DFT results

When NiAs-type MgS is calculated with DFT-r2SCAN, the VRH shear modulus G is 49.41 GPa, the Hill Young's modulus E_H is 123.1 GPa, the energy difference ΔE with respect to the P63mc phase is 1.69 meV atom⁻¹, the Poisson's ratio from the Hill-averaged bulk and shear moduli is 0.245 and the longitudinal acoustic velocity (polycrystalline average) is 7.418 km/s. When wurtzite-stannite Cu2FeSiSe4 is calculated with MACE-MPA-0 (machine-learned potential) (remark: not the ground state), the VRH shear modulus G is 21.14 GPa, the Hill Young's modulus E_H is 56.77 GPa, the Poisson's ratio from the Hill-averaged bulk and shear moduli is 0.343, the longitudinal acoustic velocity (polycrystalline average) is 4.173 km/s, the polycrystalline transverse sound velocity is 2.042 km/s and the Debye temperature Θ_D from the average sound velocity is 245.3 K. We ran rVV10 on C16H22Br6F2N2Pb in P-1 and found that its VRH shear modulus G is 3.62 GPa, its Hill Young's modulus E_H is 9.94 GPa and its Poisson's ratio from the Hill-averaged bulk and shear moduli is 0.372. We ran SevenNet-0 (machine-learned potential) on Fe1 Ir2 Mo1 in Pmmm (remark: not the ground state) and found that its VRH shear modulus G is 82.64 GPa, its Hill Young's modulus E_H is 226.6 GPa, its Poisson's ratio from the Hill-averaged bulk and shear moduli is 0.371, its longitudinal acoustic velocity (polycrystalline average) is 5.071 km/s, its polycrystalline transverse sound velocity is 2.296 km/s and its Debye temperature Θ_D from the average sound velocity is 318.3 K. We ran PET-OMat-S (machine-learned potential) on Cu1 Sb4 Sn5 in I4/mmm and found that its VRH shear modulus G is 16.35 GPa, its Hill Young's modulus E_H is 44.42 GPa, its elastic tensor component C11 is 68.52 GPa, its elastic tensor component C12 is 40.76 GPa, its elastic tensor component C13 is 35.98 GPa and its elastic tensor component C33 is 116.9 GPa. When Mg5CuNi2O8 in P4/mmm is calculated with MACE-MPA-0 (machine-learned potential), the VRH shear modulus G is 98.38 GPa, the Hill Young's modulus E_H is 245.8 GPa, the elastic tensor component C11 is 271.8 GPa, the elastic tensor component C12 is 108.6 GPa, the elastic tensor component C13 is 109.5 GPa and the elastic tensor component C33 is 272.3 GPa. We ran MACE-MPA-0 (machine-learned potential) on Au1 O2 Rb5 Se1 in P4/mmm and found that its VRH shear modulus G is 10.96 GPa, its Hill Young's modulus E_H is 28.28 GPa, its elastic tensor component C11 is 42.54 GPa, its elastic tensor component C12 is 6.14 GPa, its elastic tensor component C13 is 12.12 GPa and its elastic tensor component C33 is 61.62 GPa. We ran MACE-MPA-0 (machine-learned potential) on As2 Fe1 Y6 in P-62m and found that its VRH shear modulus G is 34.35 GPa, its Hill Young's modulus E_H is 88.99 GPa, its elastic tensor component C11 is 119.5 GPa, its elastic tensor component C12 is 58.93 GPa, its elastic tensor component C13 is 49.54 GPa and its elastic tensor component C33 is 101.3 GPa. When Cu3 Pt1 Ru1 Ta1 in Cc is calculated with PET-MAD-S 1.6 (machine-learned potential), the VRH shear modulus G is 87.30 GPa, the Hill Young's modulus E_H is 230.2 GPa, the max. Γ phonon freq. (computed cell) is 383.5 cm^-1, the ΔE relative to the R3m configuration is 8.447 meV atom⁻¹, the Poisson's ratio from the Hill-averaged bulk and shear moduli is 0.318 and the longitudinal acoustic velocity (polycrystalline average) is 4.876 km/s. When Ge7C in Pm is calculated with SevenNet-0 (machine-learned potential) (remark: doubtful: it relaxed to a cell whose proportions differ from the given one's by over 8%), the VRH shear modulus G is 19.61 GPa, the Hill Young's modulus E_H is 52.78 GPa, the Poisson's ratio from the Hill-averaged bulk and shear moduli is 0.346, the empirically predicted hardness H_V is 2.960 GPa, the longitudinal acoustic velocity (polycrystalline average) is 3.907 km/s and the polycrystalline transverse sound velocity is 1.895 km/s. We ran DFT-r2SCAN on Al3 As4 B1 in Cm and found that its VRH shear modulus G is 53.68 GPa, its Hill Young's modulus E_H is 132.9 GPa, its Poisson's ratio from the Hill-averaged bulk and shear moduli is 0.238, its empirically predicted hardness H_V is 8.106 GPa and its longitudinal acoustic velocity (polycrystalline average) is 6.271 km/s. We ran DFT-PBEsol on Be4 Fe1 Si1 in F-43m and found that its VRH shear modulus G is 159.4 GPa, its Hill Young's modulus E_H is 369.6 GPa, its elastic tensor component C11 is 428.0 GPa, its elastic tensor component C12 is 57.36 GPa and its elastic tensor component C44 is 144.1 GPa. When Fe2Co7 in P-62m is calculated with PET-OMat-S (machine-learned potential), the VRH shear modulus G is 57.30 GPa, the Hill Young's modulus E_H is 149.9 GPa, the elastic tensor component C11 is 248.5 GPa, the elastic tensor component C12 is 77.69 GPa, the elastic tensor component C13 is 57.27 GPa and the elastic tensor component C33 is 288.2 GPa. We ran MACE-MPA-0 (machine-learned potential) on Mo7Ru in Im-3m and found that its VRH shear modulus G is 86.78 GPa, its Hill Young's modulus E_H is 236.9 GPa, its elastic tensor component C11 is 424.0 GPa, its elastic tensor component C12 is 225.8 GPa, its elastic tensor component C44 is 79.43 GPa and its Poisson's ratio from the Hill-averaged bulk and shear moduli is 0.365. When Zr2PdAuGa2 in P3m1 (P3m1 order with 25% unlike pairs) is calculated with PET-OMAD-S (machine-learned potential), the VRH shear modulus G is 37.99 GPa, the Hill Young's modulus E_H is 102.1 GPa, the max. Γ phonon freq. (computed cell) is 223.1 cm^-1, the relative energy taking the P-3m1 atomic ordering with 25% unlike-species pairs as zero is 2.010 meV atom⁻¹, the Poisson's ratio from the Hill-averaged bulk and shear moduli is 0.343 and the longitudinal acoustic velocity (polycrystalline average) is 3.989 km/s. We ran EAM (force field) on Mo6Al7 in R-3m (remark: doubtful: it relaxed to a cell whose proportions differ from the given one's by over 8%) and found that its VRH shear modulus G is 68.03 GPa, its Hill Young's modulus E_H is 179.6 GPa, its elastic tensor component C11 is 268.7 GPa, its elastic tensor component C12 is 127.5 GPa, its elastic tensor component C13 is 109.4 GPa and its elastic tensor component C33 is 264.2 GPa.